formula  system  method  remark  result
the reaction Ru(C6H6)(tmm)* → Ru(CH2C(CH)CH2)(C6H6)* + H* on Ru(0001)  tmm: trimethylenemethane  RPBE//rev-vdW-DF2  the reactant is unbound in this method, so this means little  activation barrier from the adsorbed reactant 0.40 eV
cyclo[CH2CH2CH2CHCH]* + * → cyclo[CH2CH2CHCHCH]* + H* over Mo(321)  -  RPBE//rev-vdW-DF2  -  activation barrier from the adsorbed reactant 0.79 eV; energy of the transition state relative to the gas-phase reactant -0.05 eV